compound, system, method, remark, "isotropic Ga-69 hyperfine coupling constant of the atom with the largest spin density, charge state 0 [MHz]"
an N vacancy near the interface of SiO2 on GaN(1-100), "3.3 Å into the GaN from interface 1, at a site bonded to 4 Ga", DFT-HSE06, one site in one model; this method missed its lab check, 2522.6